DFT results

* BiCu3S4 (P-43m): PET-OMAD-S (machine-learned potential) (remark: without LO-TO splitting) highest Γ-point phonon frequency 289 1/cm
* IrPS (P2_13): SevenNet-0 (machine-learned potential) (remark: without LO-TO splitting) highest Γ-point phonon frequency 359 1/cm